Computed values

1. S impurity at the (10-12) symmetric tilt boundary with [1-210] tilt axis in hexagonal close-packed Ru, one impurity atom per 0.69 nm²: DFT-PBEsol (remark: only its sign in r2SCAN was checked against measurements) change in Griffith work of interfacial separation per solute atom (Rice-Wang, negative if embrittling), solute at the energetically preferred site on either fracture surface -3.16 eV
2. In at the Σ3 (111)[1-10] symmetric tilt grain boundary of bcc Mo, one impurity atom per 0.69 nm²: DFT-PBEsol (remark: only its sign in r2SCAN was checked against measurements) Rice-Wang strengthening energy per solute atom (positive = strengthening, negative = embrittling), solute left at its as-cleaved site -1.23 eV